SrPdAl2 [#63] by r2SCAN, from the optical spectrum => intraband plasma energy ħω_p 4.53 eV
BeAs9 [#156] by r2SCAN, from the optical spectrum => intraband plasma energy ħω_p 2.28 eV
Li5Hg2Bi5 [#99] by r2SCAN+rVV10, from the optical spectrum => intraband plasma energy ħω_p 6.75 eV
CrB-type ZrPt, wavelength: 633, thickness: 10 by PBEsol, from the optical spectrum => intraband plasma energy ħω_p 3.85 eV